Calculated properties

compound	space group	case	theory	remark	result
trigonal TiCo₅S₆	P3̄1m	-	PET-OMat-S (machine-learned potential)	-	mean atomic volume 13.2 Å^3/atom
Rb2TeO4	I4/mmm	-	SevenNet-l3i5 (machine-learned potential)	without LO-TO splitting	top zone-centre optical mode 674 cm⁻¹
tetragonal Hf₂Zn	I4/mmm	-	PET-OMAD-S (machine-learned potential)	-	formation energy from the elements -0.18 eV atom⁻¹
rhombohedral KSr₂O₆I	R3̄	+1.5% (112̄0) biaxial strain, out-of-plane dimension fixed	DD-RSH-CAM	-	calculated E_gap 6.94 eV
ZrTi2SnS8	P2/m	+1.5% biaxial strain in the (001) plane	r2SCAN+D3(BJ)	doubtful: the gap is so narrow that the bands may be crossed or inverted	calculated E_gap 0.14 eV
trigonal Cs₂La₂SSe₃	P3m1	ε_biax = +1.5% in the (0001) plane	PET-MAD-S 1.6 (machine-learned potential)	-	mean atomic volume 35.8 Å^3/atom
tetragonal FeCo₂Rh	I4̄m2	under an applied pressure of 4 GPa	SevenNet-l3i5 (machine-learned potential)	without LO-TO splitting	top zone-centre optical mode 269 cm⁻¹
tetragonal Li₂Mg₂SbAs	P4mm	-	TASK	doubtful	CBM effective mass 0.39 m_e
hexagonal ZnMoN₂	P6₃/mmc	-	AM05	-	elastic stiffness constant C33 478.9 GPa; elastic stiffness constant C44 62.89 GPa; polycrystalline Poisson's ratio ν (Hill average) 0.317; longitudinal wave velocity of the polycrystalline aggregate 7.261 km s⁻¹; transverse sound velocity v_t of the polycrystalline aggregate 3.761 km s⁻¹; Θ_D (elastic) 589.4 K
orthorhombic Al₅Ga	Cmmm	-	vdW-DF-C09	-	density of states within about 0.2 eV of the Fermi energy 0.406 states/eV per atom
tetragonal SrAgGe₃	I4mm	-	SOGGA	-	formation energy from the elements -0.35 eV atom⁻¹
tetragonal Hf₅Cd	P4/mmm	-	r2SCAN	-	frequency of the lowest Γ-point optical mode (negative values denote imaginary frequencies) 54.43 cm⁻¹
trigonal AlAsO₄ (aluminum arsenate)	P3₁21	ε_biax = +1.5% in the (0001) plane	HSE06	without LO-TO splitting	top zone-centre optical mode 1048 cm⁻¹
rhombohedral CoNbO₃	R3̄	-	HSE06	not the ground state	largest local magnetic moment (spin contribution) 2.435 μ_B
Rh2Cu3	C2/m	-	PBEsol	-	unit-cell edge length a 4.540 Å; unit cell dimension b 2.620 Å; unit-cell edge length c 10.54 Å; theoretical density 10.62 g/cm3; mean nearest-neighbor separation 2.547 Å; average bond length from Rh to its 12 closest atoms 2.627 Å
InAl2P2As	Cm	-	r2SCAN	-	mean atomic volume 22.8 Å^3/atom